Calculated properties

rev-vdW-DF2 predicts that SiH2I2 adsorbate on Ni/Si-terminated NiSi(111) with a preadsorbed iPr-amd density of 1.3 nm⁻² (1.54 nm² cell, iPr-amd: N,N'-diisopropylacetamidinate) (remark: an adsorbed state may be short-lived) has a r(I–Si) within the adsorbate of 2.47 Å and a r(Si–H) within the adsorbate of 1.49 Å.

rev-vdW-DF2 predicts that SiH2I2* on Si-terminated RhSi(011) (MnP prototype, b < a < c) at a preadsorbed F coverage of 15.2 nm⁻² (1.58 nm² cell) (remark: the surface itself rearranges; the layer rearranges into a lower form than its reference; an adsorbed state may be short-lived; the layer has a lower arrangement that the search missed; may include a further rebuilding of the surface; the layer is metastable) has a r(I–Si) within the adsorbate of 2.46 Å and a length of the longest Si-H bond within the adsorbed species of 1.49 Å.